hybrid DFT (HSE06) run on α-alumina, aluminum vacancy (VAl), charge -2, spin 1/2, about C1 symmetry, nucleus: Al with 6 O at 1.91 to 1.93 Å, part of the defect, 3.76 Å from the atom with the most spin (remark: the isotropic part lacks core polarization) finished: principal ²⁷Al hyperfine value (smallest in size) = 0.36 MHz, principal ²⁷Al hyperfine value (middle in size) = -0.69 MHz, principal ²⁷Al hyperfine value (largest in size) = -0.70 MHz